Calculated properties

Crystal & Space group & System & Functional & Result & experiment \\
\hline
calcium scandium manganese silicide (CaScMn₄Si₄) & P4/mmm & - & r2SCAN & maximum local moment m_max 3.23 μB; saturation magnetic polarisation J_s 0.00 T; magnitude of the spin polarisation P at the Fermi energy 0.00 %; energetic preference for ferromagnetism over the lowest-lying alternative ordering -38 meV per magnetic atom & - \\
Ti₃GeN₂ & P6₃/mmc & - & PBEsol+DMFT at 600 K with a fixed double counting, paramagnetic & DMFT spectral gap in the paramagnetic state 0.0 eV; mass enhancement m*/m from DFT+DMFT 1.17; DMFT Sommerfeld coefficient C_el/T per formula unit 7.0 mJ/(mol K²); highest DMFT-calculated instantaneous local moment along the quantization axis 1.56 μB; maximum single-axis long-lived local moment of the paramagnetic phase from DMFT 0.09 μB & - \\
NaP4N7 & C2/c & - & diffusion Monte Carlo on cohesion (with LDA's fixed nodes, against r2SCAN) & DMC correction to the cohesive energy -0.01 eV atom⁻¹ & - \\
strontium magnesium phosphide (SrMg₂P₂) & P3̄m1 & - & diffusion Monte Carlo on cohesion (with LDA's fixed nodes) & DMC atomization energy per atom 3.44 eV atom⁻¹ & - \\
In2TeS2 & R3m & (11-26) surface & r2SCAN+rVV10 & E_surf 0.45 J m⁻² & - \\
potassium vanadium oxide (KV₃O₇) & Pmmn & - & r2SCAN+U & formation enthalpy -2.43 eV atom⁻¹ & - \\
CaBe2As2 & P-3m1 & - & HSE06 & theoretical E_g (direct) 2.10 eV & - \\
Fe₇Ir intermetallic & Im3̄m & temperature: 1600 & PET-OMat, by classical dynamics & mean α_L (300–1600 K) from uMLIP molecular dynamics 11.5 ×10⁻⁶ K⁻¹ & - \\
titanium aluminum carbide (Ti₃AlC₂) & P6₃/mmc & - & r2SCAN+DMFT at 600 K with a fixed double counting, paramagnetic & DMFT spectral gap in the paramagnetic state 0.0 eV; mass enhancement m*/m from DFT+DMFT 1.10; instantaneous local moment (DFT+DMFT) 1.517 μB; long-time local moment from DMFT 0.00 μB & band gap = 0 eV (MAX phase, a metal, no gap) \\
Th₄CS₃ & Cmmm & - & r2SCAN & bulk modulus 123 GPa & - \\
mercury cadmium oxide (HgCd₂O₃) & R3̄m & - & HSE06 & theoretical bandgap energy 1.31 eV & - \\
BaSiTeO₆ & P312 & - & HSE06 & theoretical bandgap energy 5.33 eV & - \\